First-principles data

crystal	space group	case	functional	result
ordered K0.5Na0.5CuS	Pmma, no. 51	ordered, space group Cm, 57% unlike pairs	HSE06	calculated energy band gap 1.50 eV
yttrium(III) phosphide	Cmcm, no. 63	-	rMS-RPBEl	density of states within about 0.2 eV of the Fermi energy 0.065 states/eV per atom
ordered TiFeRhIn0.5Al0.5	P-4m2, no. 115	-	PBEsol	elastic constant C33 332.8 GPa; elastic constant C44 111.8 GPa; ν_VRH 0.280; polycrystalline longitudinal sound velocity 6.386 km/s; transverse elastic wave velocity in the polycrystal 3.529 km/s; Debye temperature ΘD from the average sound velocity 490.7 K
Mg2LaTaO6	R-3	-	SevenNet-l3i5 (machine-learned potential)	V/N 13.1 A^3/atom